Calculated properties

| compound | space group | case | functional | remark | electron work function [eV] |
|---|---|---|---|---|---|
| Ca3Mg2In2 | - | (001) film, about 10 Å thick (on the ordered crystal's own axes), with Ba for the outermost Ca | hybrid DFT (HSE06) | - | 1.98 |
| Sc2AuGa3 | P3m1 | (11-20) face, 8.6 Å film | hybrid DFT (HSE06) | - | 4.30 |
| Au2Zn2Al | - | slab cut parallel to the (010) plane, about 14 Å thick (on the ordered crystal's own axes), with Pd for the outermost Au | hybrid DFT (HSE06) | doubtful: the cells may differ in a second way, such as a distortion that only some of them made, so their differences needn't come from the stated change | 4.35 |
| ZrRuFeSn | F-43m | (110) face, 4.4 Å film | r²SCAN+rVV10 | - | 3.92 |
| Fe3Ga | - | slab cut parallel to the (10-10) plane, about 13 Å thick | DFT (r2SCAN) | - | 4.50 |
| ScTiPd2 | P4/mmm | (110) surface, 8.9 Å film | DFT-LDA | - | 3.96 |
| YNbSi | I4/mmm | (100) face, 7.9 Å film | hybrid DFT (HSE06) | - | 3.49 |
| Hf2O | - | slab cut parallel to the (001) plane, about 8 Å thick, with Ti for the outermost Hf | DFT (PBEsol) | - | 3.45 |
| BaMg2Ge2 | - | slab cut parallel to the (100) plane, about 9 Å thick | HSE12 | doubtful: this k-mesh is coarse for a metal | 3.02 |
| DyAgSb2 | P4/nmm | (101) face, 7.9 Å film | DFT (PBEsol) | - | 4.66 |
| CoV | P63/mmc | (10-10) surface, 12.2 Å film | DFT (r2SCAN) | doubtful | 4.29 |
| Hf2TiNi | P4/mmm | (110) face, 6.6 Å film | SG4 | - | 3.85 |